## polar orthorhombic (Pca21) ZrO2 with Sc on 6.25% of the cation sites and compensating vacancies on 1.56% of the O sites, (111) film at -1% biaxial strain, one quasi-random Zr30Sc2O63 cell
r2SCAN+rVV10 results
mean Born effective charge of Sc: 3.95 e
mean Born effective charge of Zr: 5.35 e
mean Born effective charge of O: -2.67 e

## tetragonal (P42/nmc) ZrO2:Sc,F with Sc at a cation-site fraction of 3.12% and F at an anion-site fraction of 1.56%, fully relaxed, single Zr31ScO63F SQS
r2SCAN+rVV10 results
mean Born effective charge of Sc: 4.03 e
mean Born effective charge of Zr: 5.43 e
mean Born effective charge of O: -2.71 e
mean Born effective charge of F: -1.61 e

## Sc-doped monoclinic ZrO2 (P21/c) with Sc on 18.8% of cation sites and charge-compensating vacancies on 4.69% of O sites, fully relaxed, single Zr26Sc6O61 SQS
r2SCAN+rVV10 results
mean Born effective charge of Sc: 3.91 e
mean Born effective charge of Zr: 5.18 e
mean Born effective charge of O: -2.59 e

## monoclinic P21/c HfO2 co-doped with Sc (6.25%) and W (3.12%) on the cation sublattice, fully relaxed, single Hf29Sc2WO64 SQS
r2SCAN+rVV10 results
mean Born effective charge of Sc: 3.96 e
mean Born effective charge of Hf: 5.16 e
mean Born effective charge of W: 6.59 e
mean Born effective charge of O: -2.56 e

## polar orthorhombic (Pca2_1) Hf0.5Zr0.5O2, Sc on 6.25% of cation sites, compensating O vacancies on 1.56% of O sites, uncompensated O vacancies on 1.56% of O sites, fully relaxed, single Hf15Zr15Sc2O62 SQS
r2SCAN+rVV10 results
mean Born effective charge of Sc: 3.99 e
mean Born effective charge of Hf: 5.24 e
mean Born effective charge of Zr: 5.18 e
mean Born effective charge of O: -2.65 e

## monoclinic P21/c Hf0.5Zr0.5O2 co-doped with Sc (12.5%) and Ta (12.5%) on the cation sublattice, fully relaxed, single Hf12Zr12Sc4Ta4O64 SQS
r2SCAN+rVV10 results
mean Born effective charge of Sc: 3.97 e
mean Born effective charge of Hf: 5.21 e
mean Born effective charge of Zr: 5.28 e
mean Born effective charge of Ta: 6.24 e
mean Born effective charge of O: -2.60 e

## tetragonal (P42/nmc) Hf0.5Zr0.5O2 with Sc on 6.25% of the cation sites and compensating vacancies on 1.56% of the O sites, clamped to the polar phase's (111) plane at -2% biaxial strain, in its own lowest orientation, one quasi-random Hf15Zr15Sc2O63 cell
r2SCAN+rVV10 results
remark: the tetragonal cell is distorted, and is tetragonal only on average
mean Born effective charge of Sc: 3.93 e
mean Born effective charge of Hf: 5.21 e
mean Born effective charge of Zr: 5.32 e
mean Born effective charge of O: -2.63 e

## tetragonal (P42/nmc) phase of Hf0.75Zr0.25O2 doped with Sc on 6.25% of cation sites, with 1.56% of the O sites vacant for charge compensation, fully relaxed, single Hf23Zr7Sc2O63 SQS
r2SCAN+rVV10 results
mean Born effective charge of Sc: 3.94 e
mean Born effective charge of Hf: 5.27 e
mean Born effective charge of Zr: 5.39 e
mean Born effective charge of O: -2.65 e

## polar o-Hf0.5Zr0.5O2 with 12.5% of the cations replaced by Sc and 3.12% of the O sites left vacant as compensation, (001) film, +2% epitaxial strain, one Hf14Zr14Sc4O62 SQS supercell
r2SCAN+rVV10 results
mean Born effective charge of Sc: 3.92 e
mean Born effective charge of Hf: 5.18 e
mean Born effective charge of Zr: 5.27 e
mean Born effective charge of O: -2.61 e

## Sc-doped wurtzite GaN with Sc on 41.7% of cation sites, filling adjacent (0001) planes one after another, Ga28Sc20N48 periodic cell, no epitaxial constraint, relaxed lattice
r2SCAN+rVV10 results
mean Born effective charge of Sc (perpendicular to c): 3.14 e
mean Born effective charge of Sc (along c): 3.11 e
mean Born effective charge of Ga (perpendicular to c): 2.73 e
mean Born effective charge of Ga (along c): 2.86 e
mean Born effective charge of N (perpendicular to c): -2.90 e
mean Born effective charge of N (along c): -2.96 e

## wurtzite GaN alloyed with Sc at 66.7% of the cation sites, fully relaxed, single Sc32Ga16N48 SQS
r2SCAN+rVV10 results
mean Born effective charge of Sc (perpendicular to c): 3.14 e
mean Born effective charge of Sc (along c): 3.64 e
mean Born effective charge of Ga (perpendicular to c): 2.84 e
mean Born effective charge of Ga (along c): 3.17 e
mean Born effective charge of N (perpendicular to c): -3.04 e
mean Born effective charge of N (along c): -3.48 e

## tetragonal Hf0.5Zr0.5O2:Sc,Ta (P42/nmc, 6.25% Sc and 6.25% Ta relative to all cations), fully relaxed, single Hf14Zr14Sc2Ta2O64 SQS
r2SCAN+rVV10 results
mean Born effective charge of Sc: 4.04 e
mean Born effective charge of Hf: 5.32 e
mean Born effective charge of Zr: 5.40 e
mean Born effective charge of Ta: 6.26 e
mean Born effective charge of O: -2.67 e

## tetragonal HfO2:Sc,Ta (P42/nmc, 12.5% Sc and 12.5% Ta relative to all cations), fully relaxed, single Hf24Sc4Ta4O64 SQS
r2SCAN+rVV10 results
remark: the tetragonal cell is distorted, and is tetragonal only on average
mean Born effective charge of Sc: 4.00 e
mean Born effective charge of Hf: 5.27 e
mean Born effective charge of Ta: 6.11 e
mean Born effective charge of O: -2.61 e

## Sc-doped monoclinic HfO2 (P21/c) with Sc on 6.25% of cation sites and charge-compensating vacancies on 1.56% of O sites, ε_xx = ε_yy = -1% referred to the polar phase's (001) plane, this phase's own lowest-energy orientation, one SQS realization, Hf30Sc2O63
r2SCAN+rVV10 results
mean Born effective charge of Sc: 3.88 e
mean Born effective charge of Hf: 5.11 e
mean Born effective charge of O: -2.56 e

## monoclinic P21/c ZrO2 co-doped with Sc (3.12%) and Ta (3.12%) on the cation sublattice, fully relaxed, single Zr30ScTaO64 SQS
r2SCAN+rVV10 results
mean Born effective charge of Sc: 4.03 e
mean Born effective charge of Zr: 5.31 e
mean Born effective charge of Ta: 6.28 e
mean Born effective charge of O: -2.65 e

## monoclinic (P21/c) HfO2 with Sc on 18.8% of the cation sites and compensating vacancies on 4.69% of the O sites, stress-free, one quasi-random Hf26Sc6O61 cell
r2SCAN+rVV10 results
mean Born effective charge of Sc: 3.87 e
mean Born effective charge of Hf: 5.03 e
mean Born effective charge of O: -2.52 e

## HfO2 (polar orthorhombic, No. 29) doped with Sc and Nb on 3.12% and 3.12% of the cation sites respectively, fully relaxed, single Hf30ScNbO64 SQS
r2SCAN+rVV10 results
mean Born effective charge of Sc: 4.04 e
mean Born effective charge of Hf: 5.22 e
mean Born effective charge of Nb: 6.17 e
mean Born effective charge of O: -2.60 e

## tetragonal ZrO2:Sc,Ta (P42/nmc, 6.25% Sc and 6.25% Ta relative to all cations), fully relaxed, single Zr28Sc2Ta2O64 SQS
r2SCAN+rVV10 results
mean Born effective charge of Sc: 4.07 e
mean Born effective charge of Zr: 5.45 e
mean Born effective charge of Ta: 6.29 e
mean Born effective charge of O: -2.71 e

## layer-ordered wurtzite GaN with Sc on 33.3% of cation sites, all in every second (0001) cation layer, Ga32Sc16N48 periodic cell, no epitaxial constraint, relaxed lattice
r2SCAN+rVV10 results
mean Born effective charge of Sc (perpendicular to c): 3.11 e
mean Born effective charge of Sc (along c): 3.21 e
mean Born effective charge of Ga (perpendicular to c): 2.72 e
mean Born effective charge of Ga (along c): 2.79 e
mean Born effective charge of N (perpendicular to c): -2.85 e
mean Born effective charge of N (along c): -2.93 e

## monoclinic P21/c Hf0.5Zr0.5O2 co-doped with Sc (6.25%) and W (3.12%) on the cation sublattice, fully relaxed, single Zr15Hf14Sc2WO64 SQS
r2SCAN+rVV10 results
mean Born effective charge of Sc: 3.98 e
mean Born effective charge of Hf: 5.21 e
mean Born effective charge of Zr: 5.27 e
mean Born effective charge of W: 6.68 e
mean Born effective charge of O: -2.60 e

## tetragonal (P42/nmc) phase of Hf0.5Zr0.5O2 doped with Sc on 6.25% of cation sites, with 1.56% of the O sites vacant for charge compensation, fully relaxed, single Hf15Zr15Sc2O63 SQS
r2SCAN+rVV10 results
mean Born effective charge of Sc: 3.96 e
mean Born effective charge of Hf: 5.29 e
mean Born effective charge of Zr: 5.39 e
mean Born effective charge of O: -2.67 e

## tetragonal (P42/nmc) HfO2 with Sc on 9.38% of the cation sites and P on 9.38% of the cation sites, stress-free, one quasi-random Hf26Sc3P3O64 cell
r2SCAN+rVV10 results
remark: the tetragonal cell is distorted, and is tetragonal only on average; the cell is held, and may deform if free
mean Born effective charge of Sc: 4.01 e
mean Born effective charge of Hf: 5.19 e
mean Born effective charge of P: 4.07 e
mean Born effective charge of O: -2.49 e

## polar orthorhombic (Pca21) HfO2 with Sc on 12.5% of the cation sites and compensating vacancies on 3.12% of the O sites, (001) film at +2% biaxial strain, one quasi-random Hf28Sc4O62 cell
r2SCAN+rVV10 results
mean Born effective charge of Sc: 3.92 e
mean Born effective charge of Hf: 5.14 e
mean Born effective charge of O: -2.57 e